Crystal  System  Theory  Remark  ΔE_a,app (covered − clean), with gas-phase reference states [eV]
the reaction N2O* → NO* + N* on Ru(0001) precovered with 1.3 hfac per nm²  1.59 nm² cell, hfac: hexafluoroacetylacetonate  rev-vdW-DF2  this method missed its lab check on clean surfaces' barriers; the clean surface's cell may differ in width  0.05
reaction Ir(C2H4)2(Cp)* + O* → Ir(cyclo[CCHCHCHCH])(C2H4)2* + OH* on Ir(211) precovered with 7.7 O per nm²  lateral cell area: 1.82 nm²  r2SCAN+rVV10//rev-vdW-DF2  the same calculation in rev-vdW-DF2 missed its lab check on clean surfaces' barriers; the barrier may be too high, as the path starts above the reactants' lowest state; it binds differently on the clean surface; the clean surface's cell may differ in width  3.58
CH3CH2I* → CH3CHI* + H* on Mo(110) precovered with 10.7 CO/nm²  lateral cell area: 1.12 nm²  RPBE//rev-vdW-DF2  the clean surface's value is doubtful  3.35